[PET-OMAD-S (machine-learned potential)] HgCuCs4As2 (C2/m): formation energy from the elements = -0.29 eV per atom
[revPBE0] Sc5AgS8 (F-43m), -1% biaxial strain in the (111) plane: calculated band gap = 3.15 eV
[HSE06+BSE] SiBr4 (I-43m), at 2 GPa: binding energy Eb of the lowest-energy direct exciton = 1.260 eV, RI at 589 nm (incl. excitons) = 1.964
[rSCAN] FeTi2LaO6 (R3): near-Fermi-level density of states (DOS, window half-width ≈ 0.2 eV) = 0.526 states/eV per atom, spin polarization P close to the Fermi level = -98.05 %, maximum local spin moment = 3.519 μ_B
[mBJ] TcRb3O4 (I-42m), ε_[100] = +2%, uniaxial: calculated band gap = 1.64 eV
[MACE-MPA-0 (machine-learned potential)] ZnFeSc4 (P4/mmm): mean atomic volume = 19.9 Å³ per atom
[r2SCAN] Ga2SbNAs2 (P3m1), same cell size and shape as Ga2AlNAs2: mean distance to the closest neighbouring atom = 2.211 angstrom
[MACE-MPA-0 (machine-learned potential)] AgCuSc2O4 (P-6m2): modulus of rigidity (Hill average) = 36.45 GPa, E_VRH = 99.58 GPa, stiffness matrix element C11 = 192.6 GPa, stiffness matrix element C12 = 65.19 GPa, stiffness matrix element C13 = 80.14 GPa, stiffness matrix element C33 = 311.1 GPa
[HSE06] Hf3Ru4Zn (R-3m), +2% biaxial strain in the (0001) plane: calculated band gap = 0.00 eV
[r2SCAN] C12H12S4 (C2/m), at a pressure of 4.5 GPa: reciprocal of the direction-averaged inverse hole effective mass = 2.735 m₀
[LDA] Ni3Cr (Pmmm), (001) biaxial strain, ε∥ = +1.5%, ε⊥ = 0: net magnetization = 0.00 Bohr magnetons per atom
[SevenNet-l3i5+D3(BJ) (machine-learned potential)] Ga4In3NAs6 (Cm): mean atomic volume = 23.0 Å³ per atom
[r2SCAN] WTiHf2C4 (C2/m): Ti-site bond length averaged over the 6 nearest neighbours = 2.208 angstrom
[PET-MAD-S 1.6 (machine-learned potential)] Sr2SiTeSe3 (P21/m) (remark: without LO-TO splitting): ω_max(Γ) = 437 cm-1
[r2SCAN] CaSiF6 (calcium hexafluorosilicate) (R-3), ε_[0001] = +2%, uniaxial (remark: doubtful: it relaxed to a cell whose proportions differ from the given one's by over 8%): onset energy of strong light absorption (abs. coeff. 10/μm) = 9.873 eV, optical reflectance for 589 nm light = 2.483 %, refractive index at a wavelength of 589 nm = 1.374, imaginary part of the refractive index at 589 nm = 0.000, refractive index at a wavelength of 193 nm = 1.435, imaginary part of the refractive index at 193 nm = 0.000
[LDA] TaNaI6 (C2/m), biaxial ε∥ = -1%, (010) plane: calculated band gap = 0.92 eV